Simulation summary

1. TlNO2 [P3121], (10-10) surface, 15.9 Å film: HSE mean distance to the nearest neighbour 1.640 Å, shortest distance between two atoms 1.228 Å
2. rhombohedral Sb2Te3 [R-3m], Re substituting for Sb, 1 in 14: r²SCAN+rVV10 lattice constant a 4.266 Å, lattice constant c 30.65 Å, mean distance from the doped site to its 6 nearest neighbours 2.739 Å, change in volume per atom -1.807 %
3. AgMg2Ni [Fm-3m, no. 225], copper-on-silver substitution, 1 of 8 replaced: mBEEF density of states within about 0.4 eV of the Fermi level 0.409 states/eV per atom
4. Mg3Ni4Sc (110) surface [P4/mmm, no. 123], film 10.9 angstroms in thickness: r²SCAN+rVV10 work function 4.13 eV